isolated slab with 7 metal-atom layers built from bulk ferroelectric Pca21 HfO2 in the (101) orientation, polar axis c, bare / one-shot HSE06 on r2SCAN+rVV10 orbitals and geometries (remark: not checked against measurements; includes the effect of the field from its faces' net charge; it may have no barrier to the lower form; only metastable) / excess energy per surface area (mean of both faces, relative to the crystal) 1.903 J/m² / energy relative to the bulk monoclinic (P21/c) phase 689.4 meV per cation
isolated slab with 8 metal-atom layers built from bulk ferroelectric Pca21 ZrO2 in the (101) orientation, polar axis c, 1×2 cell, with 3 × (F⁻ added on the positive face and O replaced by F on the negative face) per 74 Å² cell / r2SCAN on r2SCAN+rVV10 geometries (remark: not checked against measurements; includes the effect of the field from its faces' net charge) / excess energy per surface area (mean of both faces, relative to the crystal and free HF and H2O at 0 K) 0.777 J/m² / energy relative to the bulk monoclinic (P21/c) phase and free HF and H2O at 0 K 274.8 meV per cation / energy change from the bare film (per pair of charges put on the faces, taking up HF and giving off H2O, negative if favorable) -3.468 eV